Computed values

Task: estimate the a collision-limit estimate on r2SCAN-D4//PBE0-D3(BJ) result for the gas-phase reaction AlMeCl2(NH3) → AlMeCl2 + NH3 (remark: not checked against measurements).
Answer: common logarithm of an upper bound on the high-pressure-limit rate constant in s⁻¹ at 200 °C 2.3, common logarithm of an upper bound on the high-pressure-limit rate constant in s⁻¹ at 300 °C 4.9 and common logarithm of an upper bound on the high-pressure-limit rate constant in s⁻¹ at 400 °C 6.7

Q: What does r2SCAN give for a Ga atom (neighbours O at 1.86, 1.87, 1.88 and 1.90 Å; nearest metal Ga at 2.89 Å; 2.11 Å from the defect) at an O vacancy (charge +2; the missing O was bonded to 3 Ga; nearest metals Ga at 1.9 Å, Ga at 2.0 Å, Ga at 2.1 Å, Ga at 2.7 Å and Ga at 2.9 Å) in amorphous Ga2O3 (remark: such values missed their lab check; a learned potential made the glass)?
A: The ⁷¹Ga quadrupolar coupling constant C_Q is -16.7 MHz and the ηQ is 0.79.

Task: estimate the optB88-vdW//rev-vdW-DF2 result for an adlayer of CHC on Ni/Si-terminated NiSi(010) (axes b < a < c) (1.16 nm² cell) (remark: not checked against measurements; the surface itself rearranges).
Answer: average formation energy per adsorbed species at 10.4 per square nanometre, relative to CH4 and H2 in the gas phase 3.52 eV

Q: What does harmonic transition-state theory on rev-vdW-DF2 give for the reaction SiClCH2CHCH2* → CH2CHCH2* + SiCl* on Ni-terminated δ-Ni2Si(100) (axes b < a < c) (remark: this method missed its lab check on barriers; the surface itself rearranges)?
A: The log10 k_fwd (s⁻¹) at 200 °C is 6.0, the log10 k_fwd (s⁻¹) at 300 °C is 7.3, the log10 k_fwd (s⁻¹) at 400 °C is 8.2 and the log10 of the reverse rate constant in s⁻¹ at 300 °C, per site at unit coverages is 7.1.

Task: estimate the transition-state theory on r2SCAN+rVV10 result for the reaction Ru(C6H6)(chd) → Ru(chd)* + C6H6* (Ru(C6H6)(chd) = (benzene)(1,3-cyclohexadiene)ruthenium) at a full inhibitor layer of acetic acid (bound by AcOH → C2H3O2* + ½ H2; 7.6 per nm²), less one molecule per cell, on clean (0001) facet of Ru (1.57 nm² cell, gas at 10 Pa) (remark: not checked against measurements; a structure isn't fully relaxed; a surface atom is drawn up, over an unknown barrier; from a constrained structure, not a true saddle; its electronic state is in doubt; with estimated vibrations).
Answer: log10 of the prefactor of the reaction from the adsorbed state in s⁻¹ at 250 °C 11.9 and log10(k/s⁻¹) from the adsorbed state at 250 °C -54.3

Q: What does HSE06 give for the As_Al defect in w-aluminum nitride (charge -3, spin 1/2, about C1 symmetry, nucleus: Al with 4 N at 1.86 to 1.90 Å, 4.8 Å from the atom with the most spin) (remark: this charge is never the stable one; the isotropic part lacks core polarization)?
A: The smallest-magnitude principal component of A(²⁷Al) is 15.1 MHz, the intermediate-magnitude principal value of the ²⁷Al hyperfine tensor is 15.4 MHz and the principal ²⁷Al hyperfine coupling of largest magnitude is 19.5 MHz.

Task: estimate the RPBE//rev-vdW-DF2 result for the reaction Rh(C2H5)Cl2* + H* → RhCl2* + C2H6* on Rh(111).
Answer: ΔE‡ from the separately adsorbed reactants 0.63 eV

Task: estimate the HSE06-D3(BJ)//r2SCAN+rVV10 result for the reaction O-H* + HfI4 → O-HfI3* + HI at a full inhibitor layer of butylphosphonic acid (bound by BuPO3H2 + OH* → PC4H10O3* + H2O; 3.4 per nm²), less one molecule per cell, on amorphous SiO2 surface bearing 4.1 OH groups per nm² (1.45 nm² cell) (remark: not checked against measurements; one patch of a glass that a learned potential made; the slab has a lower form).
Answer: ΔE, separated reactants → adsorbed products -1.08 eV

Q: What does HSE06 give for the Si_Ga–V_Ga complex in hexagonal gallium(III) nitride (charge 0, spin 1, about C1 symmetry, nucleus: N with 3 Ga at 1.91 to 1.93 Å, 3.6 Å from the atom with the most spin) (remark: the ground state is unsure)?
A: The ¹⁴N Fermi contact hyperfine constant is 18.5 MHz, the ¹⁴N dipolar HFCC A_dip (A∥ = A_iso + 2A_dip) is 19.2 MHz, the ¹⁴N nuclear quadrupole coupling constant is 4.15 MHz, the quadrupolar asymmetry parameter ηQ is 0.01, the site spin magnetisation (Voronoi-cell integration) is 0.848 electrons and the Ns↑ − Ns↓ in the atom's PAW sphere is 0.024 electrons.

Task: estimate the PBEsol on HSE06 geometries result for Ti on Hf's site (charge 0; 0.4 Å into the amorphous HfO2 from the interface; nearest its centre are Ti at 0.0 Å, O at 1.8 Å and O at 1.9 Å) in a stack of amorphous HfO2 film on amorphous SiO2 (remark: atoms' shifts narrowly missed their lab check; one small model of the interface).
Answer: initial-state shift in the 4f binding energy of one hafnium atom caused by the defect centered 3.0 Å away -0.01 eV, initial-state shift in the 1s binding energy of one oxygen atom caused by the defect centered 3.0 Å away -0.91 eV, initial-state shift in the 4f binding energy of one hafnium atom caused by the defect centered 3.1 Å away 0.06 eV, initial-state shift in the 2p binding energy of one silicon atom caused by the defect centered 3.1 Å away -0.21 eV, initial-state shift in the 1s binding energy of one oxygen atom caused by the defect centered 3.4 Å away 0.45 eV and average initial-state Si 2p BE shift due to the defect for 2 atoms 3.4 Å from its center -0.10 eV

Task: estimate the rev-vdW-DF2 on r2SCAN+rVV10 geometries result for the reaction Si-N + H2 → Si-H + H-N of one molecule with one Si-N bond in a-Si3N4 (at one 1.66 Å bond picked for a low transition state and for a low product, with the attacked Si bonded to 4 N, and the leaving N to 2 Si at an angle of 113° to the bond) (remark: the same calculation in r2SCAN+rVV10 missed its lab check on reaction energies; a learned potential made the glass; the attacked bond doesn't fully break).
Answer: net reaction energy E_rxn (reference: molecule in vacuum and empty glass matrix, negative values favorable) -0.24 eV

Task: estimate the r2SCAN+rVV10 result for the reaction Si-O + H2 → Si-H + H-O of one molecule with one Si-O bond in amorphous SiO2 containing one OH for every six silicon atoms (simulated as Si36O75H6) (at one 1.64 Å bond picked for a low transition state, with the attacked Si bonded to 4 O, and the leaving O to 2 Si at an angle of 120° to the bond, at the transition state) (remark: the glass is a bond-switching model).
Answer: imaginary frequency ν‡ with the rest of the glass network frozen 1080 cm⁻¹, distance between the attacked Si and the leaving O 1.93 angstrom, interatomic distance from the attacked Si center to the attacking H of the reacting molecule 1.65 angstrom, d(H_attacking–H_transferred) 0.99 angstrom and leaving O–transferred H separation 1.25 angstrom

Task: estimate the transition-state theory on rev-vdW-DF2//r2SCAN+rVV10 result for the reaction Si-H* + RuO4 → Si-(RuO4·H)* on silicon (100) surface, 2×1 dimer reconstruction, with one hydrogen atom on each dimer atom (1.18 nm² cell, gas at 10 Pa) (remark: this method missed its lab check on sticking probabilities; a lower path may exist; a lower, reacted state exists; an electron probably moves on adsorption; with estimated vibrations).
Answer: lg(r_net / s⁻¹) per site, competing pathways excluded, T = 150 °C 1.6, lg(r_net / s⁻¹) per site, competing pathways excluded, T = 250 °C 1.4, lg(r_net / s⁻¹) per site, competing pathways excluded, T = 350 °C 1.2 and lg(r_net / s⁻¹) per site, competing pathways excluded, T = 450 °C 1.2

Q: What does RPBE//rev-vdW-DF2 give for the (001) surface of Al3Ti (I4/mmm) (outer planes as cut: Al2/AlTi/Al2/AlTi at depths of 0.0/2.2/4.3/6.5 Å, axes: 3.8 × 3.8 × 8.6 Å) (remark: not checked against measurements)?
A: The workfunction is 4.14 eV.

Q: What does RPBE on rescaled rev-vdW-DF2 geometries give for a single Zn-for-Pd substitution in the uppermost atomic plane of Pd(111) (remark: the same calculation in rev-vdW-DF2 missed its lab check on pure metals)?
A: The ΔE_sub (Zn from Zn(s), Pd to Pd(s)) is -1.44 eV and the segregation energy E_seg with respect to the same type of site at a depth of 4.5 Å (negative if this site is favoured) is 0.04 eV.

Task: estimate the HISS result for the Cu_Ge defect in diamond-cubic germanium (Fd-3m, cubic) (net spin 1 μB at charge 0 and 2 μB at charge -1) (remark: the spin is unsure; such values missed their lab check).
Answer: reorganisation energy λ for q = 0, starting at the q = -1 equilibrium geometry 0.03 eV, Huang-Rhys parameter for charge state 0, from the relaxed geometry of charge state -1 3.0, effective mode energy in charge state 0, one-dimensional 0/-1 configuration coordinate 10 meV, reorganisation energy λ for q = -1, starting at the q = 0 equilibrium geometry 0.05 eV, Huang-Rhys parameter for charge state -1, from the relaxed geometry of charge state 0 4.3 and effective mode energy in charge state -1, one-dimensional 0/-1 configuration coordinate 12 meV

Q: What does HSE06 give for an O vacancy in amorphous In-Zn oxide (In:Zn = 1:5) (150-atom sample no. 1) (remark: a learned potential made the glass; not checked against measurements; the RPA puts such levels lower in energy; corrected for the glass's own relaxation)?
A: The E_CBM − ε(+2/0), each charge state in its own ground-state site is -0.17 eV.

Task: estimate the transition-state theory on HSE06-D3(BJ)//r2SCAN+rVV10 result for the reaction SiH3CH3(g) → SiH2CH3* + H* (dissociative adsorption; SiH2CH3 goes to the C atom and H to the Si atom) at an atom of a step's edge and a top atom bonded to it (bare C and bare Si) on otherwise H-covered 4H-SiC(0001) with bilayer steps (2.62 nm² cell) (remark: r2SCAN+rVV10 missed its lab check on barriers).
Answer: log10 of the reaction rate per free site in s⁻¹ from the gas at 1 Torr and 1100 °C 3.3, log10 of the reaction rate per free site in s⁻¹ from the gas at 1 Torr and 1350 °C 3.1, log10 of the reaction rate per free site in s⁻¹ from the gas at 1 Torr and 1600 °C 3.0, log10 of the rate constant in s⁻¹ from the adsorbed state at 1100 °C 11.1, log10 of the rate constant in s⁻¹ from the adsorbed state at 1350 °C 11.2 and log10 of the rate constant in s⁻¹ from the adsorbed state at 1600 °C 11.2

Task: estimate the HSE06 on r2SCAN geometries result for an O atom (bonded to 1 In, 1 Ga and 1 Zn at 1.83 to 2.09 Å) in amorphous InGaZnO4 of low density (4.75 g/cm³) (defect-free, quenched sample 8) (remark: such values missed their lab check; a learned potential made the glass).
Answer: ¹⁷O quadrupolar coupling constant C_Q -3.42 MHz

Task: estimate the RPBE result for the Σ21 (4-21)[11-2] symmetric tilt grain boundary in fluorite CoSi2 (remark: not checked against measurements; may include another fault beside the boundary; a lower structure may exist; may depend on the cell's size).
Answer: work of separation of the interface 2.53 J/m2

Task: estimate the ωB97M-V//ωB97X-D3(BJ) result for the gas-phase dissociation Hnacnac⁺ → CH3NHC(CH2)CHC(CH3)NCH3⁺ (rearranged) + H (parent molecule: N,N'-dimethyl-2,4-pentanediimine (enamine)) (remark: not checked against measurements).
Answer: E_diss at 0 K 3.44 eV

Q: What does PBE0-D3(BJ) give for gaseous Rh(MeCp)(C2H4)2?
A: The shortest center-to-ligand Rh-C distance is 2.106 angstrom, the longest rhodium-carbon distance from centre to ligand is 2.263 angstrom, the intrinsic atomic orbital charge on the central Rh is 0.75 e and the q_Bader(Rh), central atom is 0.51 e.

Task: estimate the harmonic transition-state theory on r2SCAN+rVV10//rev-vdW-DF2 result for the reaction Ru(acac)(CO)* → Ru(CO)* + acac* on Ru/Si-terminated CsCl-type RuSi(110) (acac: acetylacetonate) (remark: the same calculation in rev-vdW-DF2 missed its lab check on barriers).
Answer: log10 k_fwd (s⁻¹) at 200 °C 0.4, log10 k_fwd (s⁻¹) at 300 °C 2.8, log10 k_fwd (s⁻¹) at 400 °C 4.5 and log10 of the reverse rate constant in s⁻¹ at 300 °C, per site at unit coverages 11.8

Task: estimate the rev-vdW-DF2 result for an ordered monolayer of the thiol C12H26S (R-SH → RS* + H*, R = dodecyl, H* on a surface anion) on bare wurtzite ZnO(10-10) (2.98 molecules per nm², 1 per cell) (remark: this kind of calculation missed its lab check; such tilts were far too large).
Answer: chain tilt angle from the surface normal 59 deg